First-principles data

| compound | space group | system | functional | remark | result |
|---|---|---|---|---|---|
| gaseous GaOF | - | name: fluorooxogallium | G0W0@ωB97X-D3(BJ)//ωB97X-D3(BJ) | - | E_B of occupied level 1 (numbered from the HOMO, degenerate levels grouped) 10.9 eV |
| sapphire (Al2O3) | - | Mg on the Al site paired with N on the O site, charge +3, spin 1/2, about C1 symmetry, nucleus: Al with 6 O at 1.79 to 2.15 Å, 2.56 Å from the atom with the most spin | PBEsol on HSE06 geometries | - | aluminum-27 nuclear quadrupole coupling eQV_zz/h 7.95 MHz; Voronoi spin population of the atom 0.003 electrons |
| clean MgO(100) | - | C atom (bonded to 3 H and N; one of 4 alike) of intact adsorbed SiMe2(NMe2)2, at a coverage of 0.71/nm² | r²SCAN ΔSCF on r²SCAN+rVV10 geometries | its lab check passed, but had no case like this | C 1s BE (vs. E_vac of the adsorbate-free surface, one-point calibration to experiment) 290.67 eV |
| ordered In0.25Al0.75P | No. 215 | B on the In site, ordered alloy | r2SCAN | - | nearest-neighbor B-P distance (charge state 0) 2.07 Å; B displacement from the ideal lattice site, charge state 0 0.02 Å |
| monoclinic ZrO2 | No. 14 | Ca on the Zr site paired with Nb on the Zr site, ground-state configuration in each charge state | DD-r²SCAN | the supercell may bias an open shell's anisotropy; not checked against measurements | P_min (q = -2, E_F at VBM), lowest principal value of the elastic dipole tensor P_ij (P > 0 for expansion) 2.6 eV; middle eigenvalue of the elastic dipole tensor, charge state -2, E_F at the valence band maximum (positive for lattice expansion) 5.9 eV; maximum eigenvalue of the elastic dipole tensor P_ij for q = -2 and E_F = E_VBM (positive = expansive) 14.2 eV |
| amorphous InGaZnO4 with 6.9 OH/nm² | - | band of the O-H stretch of OH bonded to Ga and Zn (one mode per cell) at the reacting site after the step O-H* + O-AlCl2* → (O)2AlCl* + HCl (earlier: AlCl3 monomer binds at O-H and loses Cl as HCl), 1.2 nm² surface cell | PBEsol | one small patch, and a learned potential made the glass; other bonds also changed, which the equation doesn't show; the product may have lower forms | mean internuclear distance r of the bonds taking part in the stretch 0.973 Å |
| amorphous InGaZnO_x (In/Ga/Zn molar ratio 1/2/1) | - | O atom (bonded to 1 In, 2 Ga and 1 Zn; to 1 In and 2 Ga without the defect; 3.71 Å from the defect) at interstitial H (charge +1; as a hydroxyl; nearest metals Zn at 2.4 Å, Ga at 2.5 Å, In at 2.7 Å, Zn at 2.8 Å and Zn at 2.9 Å) | LAK on r²SCAN geometries | such values missed their lab check; a learned potential made the glass; the sign means little, as η is near 1 | ¹⁷O C_Q 2.52 MHz |
| an N dangling bond (backed by three Ga) near the interface of Si3N4 on GaN(1-100) | - | 1.1 Å into the GaN from interface 2 | r2SCAN | one site in one model; the same calculation in HSE06 failed its lab check on Si and SiC | 0/-1 CTL relative to the GaN VBM 1.06 eV |